First-principles data

Task: estimate the DFT-PBEsol result for polar Pca2₁ HfO$_2$ containing Sc on 12.5% of cation sites together with compensating O-site vacancies on 3.12% of O sites ((111) film at +2% biaxial strain, one quasi-random Hf28Sc4O62 cell, uniform polarization reversal with oxygen crossing the cation planes, through Pbcm) (remark: not checked against measurements).
Answer: polarisation switching barrier 155.3 meV per formula unit, E$_{reversed}$ − E$_{initial}$ (dopants fixed in place) 1.1 meV per formula unit and spontaneous polarization P$_s$ (half the switched charge along c) 67.1 μC cm⁻²

Q: What does hybrid DFT (HSE06) give for a complex of a phosphorus vacancy and a substitutional magnesium impurity at the indium site (VP–MgIn) in zinc-blende InP (in its lowest form at each charge)?
A: The (2+/0) level relative to the valence band maximum is 0.48 eV, the pressure coefficient of ε(+2/0) − E$_V$ is -107 meV/GPa and the pressure dependence of the (+2/0) level depth below E$_C$, d(E$_C$ − E$_T$)/dP is 196 meV/GPa.

Task: estimate the HSE06 on r2SCAN geometries result for In_B substitutional defect at a 30° Shockley partial with P core in BP (F$\bar{4}$3m, No. 216) (Burgers vector 1/6⟨112⟩, line along ⟨110⟩, glide plane (111), core structure: glide set, with its core atoms paired along the line, one defect per 12.8 Å of line) (remark: the same calculation in r2SCAN missed its lab check in Si).
Answer: binding energy to the dislocation (positive = attractive) at a Fermi level 0.16 eV above the VBM 1.46 eV and binding energy to the dislocation (positive = attractive) at a Fermi level 1.68 eV above the VBM 1.54 eV

Task: estimate the ωB97X-D3(BJ) result for the reactant complex (RC) of the protolysis BCl$_3$(g) + CH$_3$CH$_2$OH(g) → BCl$_2$OCH$_2$CH$_3$(g) + HCl(g) (singlet).
Answer: scissile B–Cl bond distance 1.82 Å, Mayer bond order of the B–Cl bond broken in the reaction 1.18, scissile H–O bond distance 0.97 Å, Mayer bond order of the H–O bond broken in the reaction 0.91, r(B–O) for the bond made in the reaction 1.61 Å and MBO of the B–O bond that forms in the reaction 0.70

Task: estimate the r2SCAN+rVV10 result for the band of the torsion of CH3 bonded to N (mixed with the skeletal bend at Hf bonded to three N and O; 3 modes per cell) at the reacting site after the step O-H* + Hf(NMe2)4 → O-Hf(NMe2)3* + HNMe2 on β-phase Si$_3$N$_4$ (0001) surface with areal densities of 6.0 OH/nm² and 6.0 NH/nm² (1.5 nm² cell) (remark: such values missed their lab check in r2SCAN+rVV10; the product may have lower forms; less sure, as it couples to atoms that were held).
Answer: harmonic vibrational frequency of the band's lowest mode 315 cm^-1 and upper end of the band's harmonic frequency range 325 cm^-1

Q: What does rev-vdW-DF2 give for CCCHCHO(a) → CCCHCO(a) + H(a) on the Rh(100) facet (remark: not checked against measurements)?
A: The ΔE$_{rxn}$ (species adsorbed separately) is 0.00 eV.

Task: estimate the ωB97M-V/SMD//B3LYP-D4 result for water attack on cluster-modeled V$_2$O$_5$ (VO(OH)$_2$-OVO(OH)$_2$) with V-O bond rupture in aqueous solution (3 further explicit waters, in pure water, hydrolysis) (remark: this method missed its lab check; the metal has fewer neighbors than in many solids, so may react far more easily than its film; the metal may hold too few waters; ωB97M-V's barriers on metals are below measured ones; forms with a further bridge, which can be much lower, were left out).
Answer: gas-phase electronic term ΔE‡_gas of the Gibbs energy of activation at 25 °C 18.0 kJ/mol, continuum solvation correction ΔΔG_solv to the free-energy barrier at 25 °C -45.9 kJ/mol and thermal enthalpy part of the Gibbs energy barrier at 25 °C -5.0 kJ/mol

Q: What does r2SCAN on r2SCAN+rVV10 geometries give for a surface Al atom (bonded to 3 O, and to C of the adsorbate; 0.3 Å above the adsorbate-free surface's top heavy atom) beside intact adsorbed CF2 on bare α-Al2O3(0001) (coverage 0.73 per nm²) (remark: at best metastable, as a reacted form is lower)?
A: The initial-state Bader charge of Al (no core hole) is 2.45 e and the final-state partial charge on Al from Bader analysis, including the charge of the core hole is 2.89 e.